DFT results

With r2SCAN + SOC, we obtain for electrons in Y3NTe3 (P21/c) a thermopower at 600 K for a doping level of 1e+18 cm⁻³ of -660 μV K⁻¹, a thermopower at 600 K for a doping level of 1e+19 cm⁻³ of -462 μV K⁻¹, a thermopower at 600 K for a doping level of 1e+20 cm⁻³ of -268 μV K⁻¹ and a thermopower at 600 K for a doping level of 1e+21 cm⁻³ of -99 μV K⁻¹.

Calculations on holes in RbScO2 (R-3m) with HSE06 + SOC yield a thermopower at 600 K for a doping level of 1e+18 cm⁻³ of 839 μV K⁻¹, a thermopower at 600 K for a doping level of 1e+19 cm⁻³ of 641 μV K⁻¹, a thermopower at 600 K for a doping level of 1e+20 cm⁻³ of 443 μV K⁻¹ and a thermopower at 600 K for a doping level of 1e+21 cm⁻³ of 247 μV K⁻¹.

Calculations on holes in CdZn2S3 (Cc) with r2SCAN + SOC yield a thermopower at 600 K for a doping level of 1e+18 cm⁻³ of 691 μV K⁻¹, a thermopower at 600 K for a doping level of 1e+19 cm⁻³ of 493 μV K⁻¹, a thermopower at 600 K for a doping level of 1e+20 cm⁻³ of 298 μV K⁻¹ and a thermopower at 600 K for a doping level of 1e+21 cm⁻³ of 123 μV K⁻¹.

With r2SCAN + SOC, we obtain for electron carriers in ZnSiO3 (Ibam) a thermopower at 600 K for a doping level of 1e+18 cm⁻³ of -480 μV K⁻¹, a thermopower at 600 K for a doping level of 1e+19 cm⁻³ of -284 μV K⁻¹ and a thermopower at 600 K for a doping level of 1e+20 cm⁻³ of -114 μV K⁻¹.

With r2SCAN + SOC, we obtain for electron carriers in eulytite-type Bi4Ge3O12 a thermopower at 600 K for a doping level of 1e+18 cm⁻³ of -728 μV K⁻¹, a thermopower at 600 K for a doping level of 1e+19 cm⁻³ of -529 μV K⁻¹, a thermopower at 600 K for a doping level of 1e+20 cm⁻³ of -331 μV K⁻¹ and a thermopower at 600 K for a doping level of 1e+21 cm⁻³ of -132 μV K⁻¹.

With r2SCAN + SOC, we obtain for hole-type charge carriers in Cu2HgGeTeS3 (Cm) (remark: The undoped crystal's own electrons and holes change the coefficient by 10 μV/K or more up to 10¹⁸ per cm³ at 300 K, up to 10¹⁹ at 600 K and up to 10²⁰ at 900 K, and the second set's often at heavier doping and lower temperature too. Those values, of which some even have their sign reversed, hang on the gap, and on giving electrons and holes the same relaxation time. r2SCAN usually makes a gap too narrow. HSE06 gives these bands a gap of 0.80 eV) a thermopower at 600 K for a doping level of 1e+18 cm⁻³ of -107 μV K⁻¹, a thermopower at 600 K for a doping level of 1e+19 cm⁻³ of 184 μV K⁻¹, a thermopower at 600 K for a doping level of 1e+20 cm⁻³ of 290 μV K⁻¹ and a thermopower at 600 K for a doping level of 1e+21 cm⁻³ of 129 μV K⁻¹.

With r2SCAN + SOC, we obtain for holes in Co3InSnS2 (R-3m) (remark: The undoped crystal's own electrons and holes change the coefficient by 10 μV/K or more up to 10¹⁹ per cm³ at 300 K, up to 10²⁰ at 600 K and up to 10²¹ at 900 K, and the second set's often at heavier doping and lower temperature too. Those values hang on the gap, and on giving electrons and holes the same relaxation time. r2SCAN usually makes a gap too narrow. HSE06 gives these bands a gap of 0.62 eV) a thermopower at 600 K for a doping level of 1e+18 cm⁻³ of 73 μV K⁻¹, a thermopower at 600 K for a doping level of 1e+19 cm⁻³ of 93 μV K⁻¹, a thermopower at 600 K for a doping level of 1e+20 cm⁻³ of 200 μV K⁻¹ and a thermopower at 600 K for a doping level of 1e+21 cm⁻³ of 118 μV K⁻¹.

With r2SCAN + SOC, we obtain for hole-type charge carriers in ordered GaAs0.75P0.25 (P-43m) a thermopower at 600 K for a doping level of 1e+18 cm⁻³ of 561 μV K⁻¹, a thermopower at 600 K for a doping level of 1e+19 cm⁻³ of 366 μV K⁻¹, a thermopower at 600 K for a doping level of 1e+20 cm⁻³ of 190 μV K⁻¹ and a thermopower at 600 K for a doping level of 1e+21 cm⁻³ of 76 μV K⁻¹.